Formula	Space group	Case	Functional	Remark	Isotropic ¹⁷O hyperfine coupling a [MHz]	Axial ¹⁷O hyperfine coupling b (A∥ = a + 2b) [MHz]
HfO2	Pca2_1	hydrogen–carbon defect pair (H_{i}–C_{O}), charge 0, spin 1/2, on the O site with 3 Hf at a mean 2.10 Å, about C1 symmetry, nucleus: O with 3 Hf at 2.03 to 2.18 Å, 2.78 Å from the atom with the most spin	r2SCAN on HSE06 geometries	this charge is never the stable one; the electron may be partly the host's own; in a test radical the isotropic part was over 25% off the all-electron value	-13.5	-6.49
alpha-Al2O3	R-3c	magnesium–carbon defect pair (Mg_{Al}–C_{Al}), charge +3, spin 3/2, about C1 symmetry, nucleus: O with 4 Al at 1.88 to 2.07 Å, 4.59 Å from the atom with the most spin	r2SCAN on HSE06 geometries	the ground state is unsure; in a test radical the isotropic part was over 25% off the all-electron value	-14.5	-14.2
periclase (MgO)	-	hydrogen–scandium defect pair (H_{i}–Sc_{Mg}), charge +1, spin 1/2, about C3v symmetry, nucleus: O with 1 H at 1.74 Å and 6 Mg at 2.09 to 2.19 Å, 1.74 Å from the atom with the most spin	r2SCAN on HSE06 geometries	this charge is never the stable one; in a test radical the isotropic part was over 25% off the all-electron value	-112	-27.8